Calculated properties

With r2SCAN, we obtain for a Ge dangling bond (backed by three O) with added OH near the interface of nitrided GeO2 on Ge(001) (5.1 Å into the amorphous GeO2 from interface 1) (remark: one site in one model; the site was built around H, so may be tight; a lower structure may be missing; not checked against measurements) an OH binding energy (positive = bound) vs. the free radical, charge state 0 before and after of 4.51 eV and a binding energy (positive if bound) relative to a free OH radical, Fermi level at the CBM of Ge of 4.40 eV. With HSE06, we obtain for an O dangling bond (backed by one Si) with added OH near the interface of SiO2 on Si(001) (model 2) (3.8 Å into the amorphous SiO2 from interface 2) (remark: one site in one model; the site was built around H, so may be tight; a lower structure may be missing; not checked against measurements) an OH binding energy (positive = bound) vs. the free radical, charge state 0 before and after of 2.01 eV.